| Formula | System | Theory | Remark | Result |
|---|---|---|---|---|
| β-Si₃N₄(0001) (6.0 NH₂/nm², 6.0 NH/nm²) | C atom (in a molecule with no bond to the surface; bonded to 3 H and C; one of 4 alike) of intact adsorbed SiH2(NEt2)2, coverage 0.67 per nm² | r2SCAN on r2SCAN+rVV10 geometries | - | net Bader charge of the carbon atom in the ground state 0.01 e; final-state Bader charge of C, including the core-hole charge -1.08 e; Bader electron gain ΔN of the adsorbate in response to core ionization (overestimates the transferred charge) 0.05; spread of the C 1s initial-state shifts across like atoms (highest minus lowest) 0.30 eV |
| bare NiSi (010) substrate (Pnma axes, b < a, c) | C atom (bonded to O and Cr; one of 5 alike) of intact adsorbed Cr(CO)6, coverage 0.89 per nm² | r2SCAN on r2SCAN+rVV10 geometries | the thin slab distorts; the surface is metastable, as it has a lower form; at best metastable, as a reacted form is lower | net Bader charge of the carbon atom in the ground state 0.94 e; spread of the C 1s initial-state shifts across like atoms (highest minus lowest) 0.20 eV |
| fluorinated monoclinic HfO2(-111), with 18.3 F per nm² | C atom (bonded to 3 H and N; one of 3 alike) of intact adsorbed NMe3, coverage 0.76 per nm² | r2SCAN on r2SCAN+rVV10 geometries | the surface is metastable, as it has a lower form; a bond of the surface opens | net Bader charge of the carbon atom in the ground state 0.27 e; final-state Bader charge of C, including the core-hole charge -0.81 e; Bader electron gain ΔN of the adsorbate in response to core ionization (overestimates the transferred charge) 0.11; spread of the C 1s initial-state shifts across like atoms (highest minus lowest) 0.16 eV |